First-principles data

Task: estimate the transition-state theory on HSE06-D3(BJ)//r²SCAN+rVV10 result for aniline adsorbed on amine-functionalized monoclinic HfO2(001) bearing 3.8 bridging NH2 and 3.8 bridging OH groups per square nanometer (in-plane cell area 1.06 nm², pressure of the gas 10 Pa) (remark: not checked against measurements; the slab has a lower form).
Answer: log10 of the equilibrium fractional coverage by the intact molecule, ignoring reactions (250 °C) -4.1

Task: estimate the r2SCAN result for Ni segregant at the O-terminated Mo(110)/SiO2(0001) coincidence interface (SiO2 as α-quartz) (1 solute per 1.19 nm², 17:6 surface unit cell match, twist angle 4.7°, SiO2 strain -0.9% and -4.3%) (remark: not checked against measurements; an idealized interface, with no sites tried inside the SiO2; the partner has distorted).
Answer: segregation energy from a substitutional site in bulk Mo (negative if bound) (most stable site) -1.41 eV

Task: estimate the r2SCAN result for interstitial Mn in diamond-cubic Ge (space group Fd-3m) (net spin 5 μB at charge +2 and 4 μB at charge +1) (remark: the carrier changes its orbital on the way; from an extrapolated curve; such barriers missed their lab check, and real ones can be far lower).
Answer: classical capture barrier from the configuration-coordinate curves (electron capture at charge +2) 0.18 eV, Marcus capture barrier (electron capture at charge +2) 0.18 eV and Marcus capture barrier (hole capture at charge +1) 0.05 eV

Task: estimate the r²SCAN ΔSCF on HSE06 geometries result for an O atom (bonded to 2 In at 2.09 to 2.10 Å and 1 Hf at 2.16 Å; 4.0 Å from the defect's centre; 1.4 Å into the amorphous In2O3 from the interface) at an O vacancy with added 2 F (charge 0; 0.8 Å into the amorphous In2O3 from the interface) in a stack of amorphous HfO2 on amorphous In2O3 (remark: atoms' shifts narrowly missed their lab check; one small model of the interface).
Answer: core-level O 1s binding-energy shift (relative to the same atom without the defect) -0.47 eV

Task: estimate the PBE0-D3(BJ) on r²SCAN+rVV10 geometries result for one Kr atom in low-density amorphous form of SiO2 (remark: not checked against measurements; the glass is a bond-switching model).
Answer: barrier to permeation (highest point of the easiest path through the glass, relative to the free gas, median over 5 cells) 0.14 eV and barrier to diffusion (highest point of the easiest path through the glass, relative to the lowest site, median over 5 cells) 0.47 eV

Task: estimate the r²SCAN+rVV10 result for the reaction NH3(g) + CH3* → NH2* + CH4(g) (exchange with a surface group; the molecule's H atom bonds to the surface group's C atom, and the rest of the molecule stays on the surface) at a surface Ga atom on otherwise clean GaN(11-20) (a neighbouring N bears H, 1.14 nm² cell) (remark: not checked against measurements).
Answer: adsorption energy before reaction (negative if bound) -1.82 eV and reaction energy (from the separated reactants to the separated products) 0.19 eV

Q: What does rev-vdW-DF2 give for the reaction IrCl(CO)3(g) + Al(CH3)2Cl(g) + 1/2 H2(g) → Ir(s) + Al(CH3)Cl2(g) + 3 CO(g) + CH4(g) (remark: this method missed its lab check, putting depositions too far uphill)?
A: The electronic reaction energy is 0.25 eV, the reaction free energy with each gas at 1 bar (200 °C) is -1.34 eV, the reaction free energy with each gas at 1 bar (300 °C) is -1.65 eV and the reaction free energy with each gas at 1 bar (400 °C) is -1.96 eV.

Task: estimate the r²SCAN ΔSCF result for a B_Mg center in rock-salt magnesium monoxide (charge +1, atom: O with 5 Mg at 2.00 to 2.06 Å, 2.9 Å from the defect) (remark: such values missed their lab check).
Answer: core-level O 1s binding-energy shift (relative to the perfect crystal) -0.39 eV, initial-state part of the O 1s shift (relative to the perfect crystal) -0.43 eV and final-state (screening) part of the O 1s shift (relative to the perfect crystal) 0.04 eV

Q: What does r2SCAN give for the asymmetric 43.1° grain boundary (3 -15 5)/(13 -9 3) (Σ37) in bcc Mo (remark: not checked against measurements)?
A: The grain boundary energy is 2.34 J/m².

Q: What does ωB97X-D3(BJ) give for the oxidative addition Co(CO)2(NO)(g) + HI(g) → CoHI(CO)2(NO)(g)?
A: The I-H distance (reacting bond in the second reactant) is 1.61 Å, the I-H Mayer bond order (reacting bond in the second reactant) is 0.99 and the Hirshfeld charge on the I in the second reactant is -0.06 e.

Q: What does r2SCAN give for an In atom (bonded to 5 O and 1 H; to 5 O without the defect; 2.18 Å from the defect) at interstitial H (charge -1; as H on metal; nearest metals In at 1.9 Å, In at 2.0 Å, In at 2.2 Å, Zn at 2.9 Å and In at 3.5 Å) in amorphous oxide with a metal composition of In:Ga:Zn = 5:1:6 (remark: such values missed their lab check, which had only other elements; a learned potential made the glass; usually not the lowest form at this charge; includes a lasting rearrangement of the glass)?
A: The quadrupole coupling C_Q of ¹¹⁵In is -267 MHz and the field-gradient asymmetry η is 0.58.

Q: What does HSE06 give for a W_Zr center in ordered Hf0.5Zr0.5O2 (space group P2_1, no. 4) (alloy with ordered site occupancies) (remark: spin-orbit coupling matters here, and is left out; less sure for a partly filled d or f shell; the host's gap may be too narrow)?
A: The transition level above valence band (-1/-3) is 5.11 eV and the transition level below conduction band (-1/-3) is 0.64 eV.